compound & space group & case & theory & remark & result \\
\hline
CsRuS2 & C2/m & - & HSE06 hybrid DFT & - & calculated lowest direct bandgap 1.25 eV \\
Co$_3$V(PO$_4$)$_4$ & Pm, #6 & - & r2SCAN+U & - & magnetic moment per atom 0.08 μB per atom \\
SrCr(PO$_4$)$_2$ & C2/m, #12 & - & r2SCAN+U & - & magnetic moment per atom 0.17 μB per atom \\
InPuSn2Cl8 & P-1 & - & r2SCAN+U & - & depth of the opposite-spin VBM below the overall VBM 0.25 eV; opposite-spin CBM relative to the overall CBM 1.34 eV \\
HfTaGa & Ima2 & - & r2SCAN meta-GGA & - & Bader volume averaged over Hf sites 15.4 Å3; Bader volume averaged over Ta sites 20.3 Å3; Bader volume averaged over Ga sites 18.2 Å3 \\
K$_2$CaCdSb$_2$ & P-4m2, #115 & 121Sb Mössbauer parameters & r2SCAN+rVV10 & - & Sb isomer shift relative to InSb 0.75 mm/s; Sb Mössbauer quadrupole coupling constant e²qQ 11.48 mm/s; EFG V$_{zz}$ (Sb) -26.2 ×10²¹ V/m²; EFG asymmetry parameter η at the Sb site 0.69 \\
LiTcF$_6$ & Fm-3m, #225 & - & HSE06 hybrid DFT & - & calculated band gap 1.75 eV \\
CaBi2S2F4 & I4/mmm & - & r2SCAN meta-GGA & - & d$_{NN}$(Ca–F) 2.37 Å; d$_{NN}$(Bi–F) 2.57 Å; d$_{NN}$(Bi–S) 2.82 Å \\
C$_{12}$H$_{14}$MgN$_4$O$_{10}$ & P-1, #2 & - & r2SCAN+rVV10 & - & electron m* at 15° relative to [110] 1.8 m_0; electron m* at 18° relative to [1−10] 9.6 m_0 \\
La$_3$CoGa$_3$Ge$_2$ & P-62m, #189 & - & r2SCAN meta-GGA & - & perceptual lightness L* 79; a* 1; CIE b* -1; chroma in the CIE L*a*b* colour space 1 \\
AgGeTeSe & P4mm, #99 & - & r2SCAN+rVV10 & - & d$_{NN}$(Ge–Se) 2.39 Å; d$_{NN}$(Ag–Se) 2.78 Å; d$_{NN}$(Ge–Te) 2.85 Å \\
Ac$_6$MnSi$_2$S$_{14}$ & P3, #143 & - & r2SCAN+rVV10 & - & N$_v$ at 300 K 3.7e+20 cm^-3; energy separation to the next valence band of the same spin 0.00 eV; absolute VBM↑–VBM↓ separation 0.54 eV \\
Ca$_2$AsAt & R-3m, #166 & - & r2SCAN+rVV10 & - & mean Bader effective charge Q$_B$ of Ca 1.44 e; mean Bader effective charge Q$_B$ of As -2.04 e; mean Bader effective charge Q$_B$ of At -0.84 e \\
LaIr2In5 & Immm & - & r2SCAN meta-GGA & - & Bader volume averaged over La sites 24.3 Å3; Bader volume averaged over Ir sites 25.7 Å3; Bader volume averaged over In sites 21.0 Å3 \\
RbScP$_2$S$_7$ & C2, #5 & - & r2SCAN+rVV10 & - & d$_{NN}$(P–S) 2.01 Å; d$_{NN}$(Sc–S) 2.56 Å; d$_{NN}$(Rb–S) 3.45 Å \\
Zr6NbZn & Fmmm & - & r2SCAN meta-GGA & metallic, and in good metals electrons carry most of the heat & ratio of bulk to shear moduli (K/G) 3.34; speed of sound (longitudinal) 4.51 km/s; speed of sound (transverse waves) 2.08 km/s; average sound velocity 2.35 km/s; Debye temperature 252 K; amorphous limit of the lattice thermal conductivity 0.63 W m-1 K-1 \\